Calculated properties

InGa4AsSb4 in Cm was studied in HSE06, where its formation energy equals -0.26 eV per atom.
Within optPBE-vdW, the (001) surface of NaCl-type PuSb (slab thickness = 12.3 Å) is found to have a work function of 4.39 eV.
The (010) surface of Cl3RbSn in Amm2, no. 38 (slab thickness = 19.0 Å) was studied in rev-vdW-DF2 (remark: doubtful: the cells may differ in a second way, such as a distortion that only some of them made, so their differences needn't come from the stated change), where its calculated energy band gap equals 1.94 eV.
Within r2SCAN+rVV10, nickel on the iron site (Ni_{Fe}) in FeNbO6Sr2 in Fm-3m, no. 225 (1 of 4 replaced) (remark: not the ground state) is found to have a substitution energy of 1.68 eV.
Within PBEsol, the (110) surface of FeMoTi2 in P4/mmm, no. 123 (slab thickness = 6.4 Å) is found to have an average nearest-neighbor distance of 2.541 Å, a slab thickness between the outermost nuclei of 4.428 Å and a separation of the closest pair of atoms of 2.449 Å.
Within HSE06, Mn2NiO16PtS4 in C2/m, no. 12 is found to have a magnetic moment of 0.42 μB/atom.
Within r²SCAN, a neutral sulfur vacancy defect (Vac_{S}) (next to 1 Ti and 2 Zr) in a sheet of ordered Zr0.75Ti0.25S2 (36-atom supercell, referenced to the pure elements) is found to have a formation energy E_f of 2.36 eV.
Within SCAN+rVV10, a neutral hafnium vacancy defect (Vac_{Hf}) in Au3HfNaTe4 in P-43m, no. 215 (periodic cell with 36 atoms) (remark: doubtful: the moment doesn't fit the electron count, so bands are partly filled on this k-mesh) is found to have a cell spin magnetic moment of 1.15 μB and a max. atomic spin moment m_s of 0.109 μB.
Antimony on the germanium site (Sb_{Ge}) (5-fold site) in AlCu4Ge3Y2 in C222, no. 21 (1 of 9 replaced) was studied in r²SCAN, where its a-axis lattice constant equals 5.678 Å, its b equals 5.686 Å, its unit-cell parameter c equals 10.48 Å, its average distance from the impurity site to the 5 nearest atoms equals 2.572 Å and its change in cell volume per atom equals 1.756 %.
The (11-20) surface of ordered Hf0.5Ti0.5Ni in R-3m, no. 166 (slab thickness = 4.1 Å) was studied in PET-OMat-S (machine-learned potential), where its γ_surf equals 1.68 J/m².
Within PBEsol, silver on the gold site (Ag_{Au}) in Al2AuZr2 in C2/m, no. 12 (1 of 6 replaced) is found to have a substitution energy of 1.10 eV.
BaIn5Rh2 in Immm, no. 71 was studied in PBEsol, where its D(E) averaged from about 0.2 eV below to about 0.2 eV above E_F equals 0.503 states/eV per atom, its arithmetic mean of the Voigt and Reuss shear moduli equals 26.03 GPa, its Young's modulus (Voigt–Reuss–Hill average) equals 68.89 GPa, its Poisson's ratio (Voigt–Reuss–Hill average) equals 0.323, its longitudinal sound speed in the polycrystalline material equals 3.502 km/s and its polycrystalline transverse sound velocity equals 1.789 km/s.